Calculated properties

## orthorhombic O4PV [Cmcm]
spin-polarised G0W0@HSE06 (with PBEsol+U's spin-orbit coupling added) results
conduction-band-edge exchange splitting ΔEex (G₀W₀/HSE06 + SOC): 0.00 eV
G0W0(HSE06) quasiparticle gap including SOC: 4.29 eV
offset of the lowest unoccupied d level above the conduction band edge from HSE06-based G₀W₀ including spin-orbit coupling: 0.00 eV

## Al2InN3 [Cmc21]
G0W0@r²SCAN results
minimum over k of Ec(k) − Ev(k) in r2SCAN-based G0W0: 3.03 eV